vdW-DF3-opt1 run on wurtzite BeTe finished: atomic volume = 22 Å³/atom